Simulation summary

D019 Ni$_3$Sn by PBEsol -> lattice constant a 5.230 Å, lattice constant c 4.195 Å, density 9.851 g/cm³, mean distance to the nearest neighbour 2.531 Å, shortest distance between two atoms 2.503 Å [experimental value: a = 5.293, c = 4.249 Å (LT, Mg3Cd type, powder, X-ray diffraction)]
TaMoSe$_3$Te in P3m1, neutral Mo self-interstitial, 24-atom cell, from the pure elements by PET-MAD-S 1.6 (machine-learned potential) (remark: doubtful: it includes the strain energy of another functional's geometry) -> formation energy 1.43 eV
PtPdSi in I-4m2 by PBEsol -> volume 15.2 Å³/atom
CoTi in Pm-3m, (110) surface, 8.3 Å film by r2SCAN (remark: doubtful) -> work function 4.17 eV